{"formula": "amorphous oxide of In and Ga in the atomic ratio 3:1", "case": "In atom (bonded to 6 O at 2.10 to 2.36 Å) (the 2nd highest in coupling of 3 such), non-defective cell, melt-quench realization 8", "xc": "r2SCAN with semicore states", "remark": "such values missed their lab check, which had only other elements; a learned potential made the glass", "¹¹⁵In quadrupolar coupling constant C_Q [MHz]": -205}
{"formula": "amorphous In-Ga-Zn oxide (In:Ga:Zn = 10:1:1)", "case": "In atom (bonded to 5 O; to 6 O without the defect; 2.77 Å from the defect) at an O vacancy (charge +2; the missing O was bonded to 3 In and 1 Ga; nearest metals Ga at 2.2 Å, In at 2.3 Å, In at 2.8 Å and Ga at 3.9 Å)", "xc": "r2SCAN", "remark": "such values missed their lab check, which had only other elements; a learned potential made the glass; includes a lasting rearrangement of the glass", "¹¹⁵In quadrupolar coupling constant C_Q [MHz]": -273, "asymmetry parameter η of the electric field gradient tensor": 0.65}